Computed values

At the DFT-PBEsol level, Ca$_2$SF$_2$ [#164] shows a min. optical phonon freq. at Γ (imag. as negative) of 155.7 cm^-1, a relative permittivity ε$_r$ (electronic contribution, averaged over directions) of 3.443, an orientation-averaged phonon thermal conductivity at 300 K of 6.580 W/m-K, a 300 K lattice thermal conductivity (LTC) transverse to the c axis of 6.100 W/m-K, a phonon thermal conductivity along the c-axis at 300 K of 7.538 W/m-K and an isotopically pure lattice thermal conductivity κ$_{pure}$ at 300 K, averaged over x, y and z of 6.642 W/m-K.